Simulation summary

- Cu2O [Pn-3m], interstitial Mn, with the pure elements as reservoirs: r2SCAN with HSE06 band edges (remark: a lower state may be missing; the guest may have taken a host atom's site; not checked against measurements) formation energy with Fermi level in mid gap 0.97 eV, most stable charge with Fermi level in mid gap 1 e
- amorphous oxide with a metal composition of In:Ga:Zn = 1:4:1, Ga atom (bonded to 5 O; 1.97 Å from the defect) at an O vacancy (charge +2; the missing O was bonded to 1 In, 1 Ga and 1 Zn; nearest metals Ga at 2.0 Å, Zn at 2.3 Å, In at 2.8 Å, Ga at 3.1 Å and Zn at 3.1 Å): HSE06 on r2SCAN geometries (remark: such values missed their lab check; a learned potential made the glass; includes a lasting rearrangement of the glass) quadrupole coupling C_Q of ⁷¹Ga 22.6 MHz
- 4H-silicon carbide, nitrogen interstitial paired with a substitutional sulfur impurity at the carbon site, C_h site, net magnetic moment 0 μB at q = +1 and 1 μB at q = 0, not the lowest-energy form but a metastable one at q = 0: HISS (remark: one charge is never the lowest (negative U); from an extrapolated curve; such barriers missed their lab check, and real ones can be far lower) classical capture barrier from the configuration-coordinate curves (electron capture at charge +1) 0.02 eV, Marcus capture barrier (electron capture at charge +1) 0.04 eV
- titanium silicon carbide [P6<sub>3</sub>/mmc, no. 194], chromium diffusion by exchange with a vacancy, replacing silicon, with a silicon-site vacancy as its partner: PBEsol on r2SCAN geometries (remark: not checked against measurements) solute-vacancy binding energy (positive if they attract) 0.02 eV
- Si<sub>3</sub>N<sub>4</sub>/Al<sub>0.25</sub>Ga<sub>0.75</sub>N (polar faces), N vacancy (charge -1; 2.3 Å into the amorphous Si3N4 from the interface at the N face (000-1) of Al0.25Ga0.75N; nearest its centre are H at 1.2 Å, N at 1.8 Å and Si at 2.0 Å) in a stack: PBEsol on HSE06 geometries (remark: atoms' shifts narrowly missed their lab check; one small model of the interface; includes a wider rearrangement of the stack; a bond of the stack has broken; a lower structure may be missing) initial-state N 1s binding-energy shift caused by the defect (one atom 2.6 Å from the defect's centre, the higher in value of 2 sorts there) -0.01 eV, initial-state N 1s binding-energy shift caused by the defect (one atom 2.7 Å from the defect's centre, the lower in value of 2 sorts there) -0.83 eV, initial-state Si 2p binding-energy shift caused by the defect (one atom 3.5 Å from the defect's centre) -0.60 eV
- beta-gallium oxide, substitutional iron impurity at the gallium site paired with a substitutional fluorine impurity at the oxygen site, charge +1, spin 5/2, on the O site with 3 Ga at a mean 1.91 Å and the Ga site with 6 O at a mean 2.00 Å, about C1 symmetry, nucleus: O with 3 Ga at 1.87 to 2.14 Å and 1 Fe at 2.02 Å, 2.02 Å from the atom with the most spin: HSE06 hybrid DFT net p spin on the atom (in its PAW sphere) 0.075 electrons
- H-terminated Si(110) (one H per surface Si atom), etch step (*Si)(*SiH)2Si(OCH3) + HF(g) → (*Si)(*SiH)SiF(OCH3) + *SiH2 (HF breaking the Si-Si chain bond), cell area 1.25 nm²: RPBE//r2SCAN+rVV10 (remark: r2SCAN+rVV10 missed its lab check on barriers) activation barrier (from the adsorbed state) 1.86 eV, transition-state energy (relative to the separated reactants) 1.81 eV, reverse barrier 1.37 eV
- NH<sub>2</sub>-treated C dangling bond (Si3 back-bonded) near the SiO<sub>2</sub>/4H-SiC interface on the polar faces, 1.0 Å deep in 4H-SiC, interface 2, C-face (000-1) 4H-SiC/SiO<sub>2</sub>: HSE06 hybrid DFT (remark: one site in one model; the defect moves or rebonds away from this site; its depth differs with its charge) net spin moment (charge state +2) 0.00 μB